MoNbAs2 in P-3m1, (10-10) surface, 14.4 Å film by PBE -> E_surf 1.30 J/m2
orthorhombic magnesium germanium nitride in Pna2₁, (010) slab, d_slab = 13.3 Å by PBE (remark: doubtful: it includes the strain energy of another functional's geometry) -> E_surf 1.69 J/m2
WNbGe₂Si₂ in Cm, (010) slab, d_slab = 9.8 Å by r2SCAN+rVV10 (remark: doubtful: it includes the strain energy of another functional's geometry) -> E_surf 2.60 J/m2
zinc-blende aluminum arsenide, (110) slab, d_slab = 10.1 Å by PBEsol+D3 (remark: doubtful: it includes the strain energy of another functional's geometry) -> E_surf 1.00 J/m2
MgZnO2 in P3m1, (11-20) surface, 8.2 Å film by PBE -> E_surf 1.11 J/m2
silver sulfide in Cmcm, (100) slab, d_slab = 7.0 Å by LDA (remark: doubtful: it includes the strain energy of another functional's geometry) -> E_surf 0.61 J/m2
Al₂GaCa₃Sb in Imm2, (100) slab, d_slab = 4.3 Å by SevenNet-l3i5 (machine-learned potential) -> E_surf 0.60 J/m2
MoNiP₂ in P6₃/mmc, (112̄0) slab, d_slab = 5.0 Å by r2SCAN (remark: doubtful: it includes the strain energy of another functional's geometry) -> E_surf 2.01 J/m2
zinc-blende cadmium sulfide in F4̄3m, (110) slab, d_slab = 12.4 Å by PBEsol -> E_surf 0.43 J/m2
TiSiC₂ in R3m, (112̄0) slab, d_slab = 6.3 Å by PBE (remark: doubtful: it includes the strain energy of another functional's geometry) -> E_surf 2.04 J/m2
VNbC2 in P-6m2, (11-20) surface, 9.1 Å film by PET-OMat-S (machine-learned potential) -> E_surf 2.75 J/m2
rock-salt ZrN in Fm-3m, (110) surface, 9.7 Å film by PBEsol -> E_surf 2.84 J/m2